TASK run on B3 BeSe finished: theoretical offset of the lowest direct gap above the band gap from the TASK meta-GGA = 2.28 eV